interstitial In in amorphous TiO2, q = +3 e, averaged over the simulation cells by PBEsol on r2SCAN geometries (remark: not checked against measurements; a learned potential made the glass; a lower path may be missing) => diffusion barrier for 10 Å of travel starting at the global-minimum site 2.70 eV
In-Ga-Zn oxide (amorphous, 3:2:1 metal atomic ratio), In atom (bonded to 6 O at 2.11 to 2.35 Å), defect-free quenched configuration #6 by HSE06 on r2SCAN geometries (remark: such values missed their lab check, which had only other elements; a learned potential made the glass) => ¹¹⁵In C_Q -211 MHz
bare AlN(10-10) surface, F atom (in C5H2F5O2; bonded to C; one of 4 alike) of reacted hexafluoroacetylacetone (enol) (split into C5H2F5O2 (on Al and N) and F (on Al)), surface coverage 1.08 nm⁻² by PBEsol ΔSCF on r2SCAN+rVV10 geometries (remark: its lab check passed, but had no case like this; other products may be lower) => F 1s binding energy (referenced to the vacuum level of the adsorbate-free surface, calibrated to one measured line) 693.42 eV
H* + MoF5* → HF* + MoF4* on Si-terminated Mo5Si3(110) by rev-vdW-DF2 (remark: this method missed its lab check; a much lower path may exist) => activation barrier from reactants adsorbed at infinite separation 2.31 eV